First-principles data

formula; symmetry; theory; result
Ni-Pt compound Ni3Pt; Cmcm, No. 63; DFT (r2SCAN); "orbital-resolved DOS at EF for Ni 3d (eV⁻¹ per Ni atom) 1.17; orbital-resolved DOS at EF for Pt 5d (eV⁻¹ per Pt atom) 0.57"
EuCuOSe; P4/nmm; DFT (r2SCAN); "orbital-resolved DOS at EF for Eu 5d (eV⁻¹ per Eu atom) 0.067; orbital-resolved DOS at EF for Eu 4f (eV⁻¹ per Eu atom) 2.17; orbital-resolved DOS at EF for Cu 3d (eV⁻¹ per Cu atom) 0.46; orbital-resolved DOS at EF for O 2p (eV⁻¹ per O atom) 0.17; orbital-resolved DOS at EF for Se 4p (eV⁻¹ per Se atom) 0.63"
Zr-Pd-Au compound ZrPd6Au5; Cmmm, No. 65; DFT (r2SCAN); "orbital-resolved DOS at EF for Zr 4d (eV⁻¹ per Zr atom) 0.49; orbital-resolved DOS at EF for Pd 4d (eV⁻¹ per Pd atom) 0.23; orbital-resolved DOS at EF for Au 5d (eV⁻¹ per Au atom) 0.11"
La1 O1 Te2 V1; C2/m, No. 12; DFT (r2SCAN); "orbital-resolved DOS at EF for La 5d (eV⁻¹ per La atom) 0.063; orbital-resolved DOS at EF for La 4f (eV⁻¹ per La atom) 0.038; orbital-resolved DOS at EF for V 3d (eV⁻¹ per V atom) 1.30; orbital-resolved DOS at EF for O 2p (eV⁻¹ per O atom) 0.10; orbital-resolved DOS at EF for Te 5s (eV⁻¹ per Te atom) 0.004; orbital-resolved DOS at EF for Te 5p (eV⁻¹ per Te atom) 0.18"